Simulation summary

Compound & Space group & Case & Theory & Remark & Result \\
\hline
wurtzite AlN doped with B (25% of all cation sites), with the dopants filling adjacent c-planes in sequence & - & homogeneous ferroelectric switching via the layered hexagonal (h-BN-like) state, Al36B12N48 supercell, zero external stress & LDA & - & Ps = ΔP/2 along the c axis 149.5 μC/cm2 \\
surface step Ti(CH3)(ads) → Ti(ads) + CH3(ads) on TiN(100) with mixed N/Ti termination & - & - & harmonic transition-state theory on optB88-vdW//rev-vdW-DF2 & the same calculation in rev-vdW-DF2 missed its lab check on barriers & 200 °C forward rate constant, log10(k/s⁻¹) 1.4; 300 °C forward rate constant, log10(k/s⁻¹) 3.5; 400 °C forward rate constant, log10(k/s⁻¹) 4.9; base-10 logarithm of the per-site reverse rate constant in s⁻¹ at 300 °C and unit coverages 10.9 \\
the gas-phase reaction Zr(OMe)4 + NH3 → Zr(NH2)(OMe)3 + MeOH & - & - & r²SCAN-D4//PBE0-D3(BJ) & not checked against measurements; the saddle lies below the separated products; the barrier from the reactants' complex may be much higher & ΔH‡ (298 K), one step, relative to separated reactants 30.3 kJ mol⁻¹ \\
monoclinic HfO2 & - & Cu in an interstitial position, total spin moment of 0 μB in the +3 charge state and 1 μB in the +2 charge state & HISS & the host also self-traps holes; such barriers missed their lab check, and real ones can be far lower & classical activation energy for hole capture at charge +2, from the CC diagram 0.02 eV; Marcus hole-capture barrier, q = +2 0.02 eV \\
fcc Cu(111) / Pnma Ru2Si(010) junction & - & bottom layer named first, 20:3 surface-cell coincidence, residual strain ≤ 1.8%, close-packed rows at 2° to those of the preceding crystal & PBEsol + Landauer transport & the same calculation in r2SCAN missed its lab check on sharp joins of pure metals; an idealized interface & resistance-area product 1.21 fΩ m²; mean electron reflection probability for incidence from the lower Cu 61.1 %; average electron reflection probability on incidence from the upper Ru2Si 43.3 %; specific Landauer conductance (per unit area) 0.4330 ×10¹⁵ S/m² \\
Si-alloyed polar Pca2₁ Hf0.5Zr0.5O2 with Si on 6.25% of cation sites & - & stress-free, Hf15Zr15Si2O64 SQS supercell, one configuration & r²SCAN+rVV10 & not checked against measurements & unit-cell parameter a 5.294 Å; unit-cell parameter b 5.023 Å; cell length c 5.042 Å \\
clean Mo(110) surface & - & reaction MoCl5 → MoCl4* + Cl* at a full inhibitor layer of methanethiol (bound by MeSH → CH3S* + ½ H2; 7.8 per nm²), less one molecule per cell,, 10 Pa gas pressure, 1.54 nm² cell & transition-state theory on optB88-vdW//r²SCAN+rVV10 & not checked against measurements; each molecule is taken to wait as the bound ion; from a constrained structure, not a true saddle; the adsorbed precursor is ionized, so this holds only at about one per cell; the inhibitors move aside, over an unknown barrier; the product can fall back, so it assumes a further step that takes 1 s; with estimated vibrations & log10 of the net rate per site in s⁻¹ at 250 °C, for this reaction in the absence of competing ones -10.8; log10 of the net rate per site in s⁻¹ at 400 °C, for this reaction in the absence of competing ones -8.7; log10 of the net rate per site in s⁻¹ at 550 °C, for this reaction in the absence of competing ones -7.4 \\
the aqueous cleavage of the B-F bond of [B(OH)2F-F]⁻ by water & - & 3 further explicit waters, in pure water, dissociative path & ωB97M-V/C-PCM//B3LYP-D4 & this method missed its lab check & Gibbs free energy of association of the separated reactants into the reactant complex at 25 °C 6.1 kJ mol⁻¹; Gibbs energy of the first transition state relative to the separated reactants (B-F breaks, 25 °C) 52.5 kJ/mol; Gibbs free energy of the intermediate (bond cleaved, nothing in its place) relative to the separated reactants at 25 °C 22.4 kJ mol⁻¹; ΔG‡(TS2) with respect to the separated reactants for B–O bond formation at 25 °C 52.7 kJ mol⁻¹; Gibbs free energy of the product complex relative to the separated reactants at 25 °C 29.0 kJ mol⁻¹ \\
LaNi4B & #191 & r2SCAN-relaxed structure & r²SCAN with spin–orbit coupling + Boltzmann transport with a constant mean free path & not checked against measurements & three-axis average of the transverse orbital MR at a field-mean free path product of 100 T nm 2.1 %; three-axis average of the transverse orbital MR at a field-mean free path product of 1000 T nm 52 %; longitudinal orbital MR ratio [ρ(B) − ρ(0)]/ρ(0) at Bℓ = 100 T nm, three-axis mean 1.2 %; longitudinal orbital MR ratio [ρ(B) − ρ(0)]/ρ(0) at Bℓ = 1000 T nm, three-axis mean 30 % \\
diamond cubic Si & #227 & defect pair of substitutional S and substitutional Se, charge 0, atom: S with 3 Si at 2.30 Å, part of the defect & PBEsol ΔSCF on r²SCAN geometries & such values missed their lab check, which had only other elements; one k-point can split like atoms by about 0.3 eV; less sure, as charge may have moved towards the hole & S 2p BE shift referenced to the sulfur-on-silicon defect with charge 0 -0.49 eV \\
low-density a-InGaZnO4 (ρ = 5.53 g/cm³) & - & O atom (neighbours Ga at 1.88 Å (which has 4 O), In at 2.04 Å (4 O), In at 2.07 Å (5 O); 2.35 Å from the defect) at an O vacancy (charge +2; the missing O was bonded to 2 In and 1 Ga; nearest metals In at 2.1 Å, In at 2.5 Å, Ga at 2.6 Å, Ga at 3.2 Å and Zn at 3.6 Å) & r²SCAN & not checked against measurements; a learned potential made the glass; includes a lasting rearrangement of the glass; without the cell's charged background, about 0.2 eV higher per unit of positive charge; with the core hole its sign may differ & O 1s binding energy shift without final-state effects, relative to the O average in the defect-free film 0.65 eV; initial-state contribution to the O 1s binding energy shift, referenced to the same atom with no defect present 0.68 eV \\
Hf(OiPr)4 adsorbed on amorphous SiO2 with 4.1 Si-CH3 per nm² & - & coverage 0.34 per nm², intact & rev-vdW-DF2//r²SCAN+rVV10 & not checked against measurements; one small patch, and a learned potential made the glass; counts from the monomer, though the vapour can be largely dimers; at best metastable, as a reacted form is lower in r2SCAN+rVV10 & adsorption energy (negative if bound) -0.81 eV \\